| Formula | Space group | measured | Method | Result |
|---|---|---|---|---|
| LiTi2Ta6Nb10C15S6 | C2/m | - | r²SCAN | crystal density 8.02 g/cm3; signed distance to the hull of all other phases (positive above) 21 meV per atom; atomization energy per atom 7.26 eV per atom; electronic DOS g(E$_{F}$) 0.14 per eV per atom |
| Hf$_{4}$Zr$_{8}$C$_{8}$S$_{5}$ | P$\bar{6}$m2 | - | r²SCAN | crystal density 7.60 g/cm3; signed distance to the hull of all other phases (positive above) 128 meV per atom; atomization energy per atom 7.14 eV per atom; electronic DOS g(E$_{F}$) 0.16 per eV per atom |
| copper gold telluride (Cu$_{4}$Au$_{4}$Te) | P4/nmm | - | r²SCAN | crystal density 13.42 g/cm3; signed distance to the hull of all other phases (positive above) 64 meV per atom; atomization energy per atom 3.51 eV per atom; electronic DOS g(E$_{F}$) 0.30 per eV per atom |
| Cd$_{3}$S$_{2}$BrCl | P2$_{1}$3 | - | r2SCAN+rVV10 | crystal density 4.83 g/cm3; signed distance to the hull of all other phases (positive above) 83 meV per atom; atomization energy per atom 2.73 eV per atom |
| Pd2ThS4 | I41/a | - | r2SCAN+rVV10 | crystal density 6.80 g/cm3; signed distance to the hull of all other phases (positive above) 26 meV per atom; atomization energy per atom 5.15 eV per atom |
| Na$_{7}$O$_{3}$(OH) | R3m | - | r²SCAN | crystal density 2.26 g/cm3; signed distance to the hull of all other phases (positive above) 42 meV per atom; atomization energy per atom 3.10 eV per atom |
| calcium hafnium titanium oxide (Ca$_{2}$HfTiO$_{6}$) | P2$_{1}$/m | - | r²SCAN | crystal density 5.60 g/cm3; signed distance to the hull of all other phases (positive above) 20 meV per atom; atomization energy per atom 6.76 eV per atom |
| B2 ScRh | Pm$\bar{3}$m | - | r²SCAN | crystal density 7.42 g/cm3; signed distance to the hull of all other phases (positive above) -132 meV per atom; atomization energy per atom 5.80 eV per atom; electronic DOS g(E$_{F}$) 0.27 per eV per atom |
| paraelectric lithium niobate | - | LiNbO3 (R3c): density 4.63 g/cm³ (single crystal) | r2SCAN+rVV10 | crystal density 4.66 g/cm3; signed distance to the hull of all other phases (positive above) 33 meV per atom; atomization energy per atom 6.19 eV per atom |
| calcium nickel silicide (Ca$_{2}$NiSi$_{3}$) | C222$_{1}$ | - | r²SCAN | crystal density 3.19 g/cm3; signed distance to the hull of all other phases (positive above) 61 meV per atom; atomization energy per atom 4.35 eV per atom; electronic DOS g(E$_{F}$) 0.35 per eV per atom |
| KBa$_{7}$Bi$_{2}$SbTe$_{3}$ | P2$_{1}$/m | - | r2SCAN+rVV10 | crystal density 5.13 g/cm3; signed distance to the hull of all other phases (positive above) 95 meV per atom; atomization energy per atom 3.76 eV per atom |
| calcium terbium germanide (Ca$_{5}$Tb$_{4}$Ge$_{10}$) | Cmmm | - | r²SCAN | crystal density 5.82 g/cm3; signed distance to the hull of all other phases (positive above) 26 meV per atom; electronic DOS g(E$_{F}$) 0.29 per eV per atom |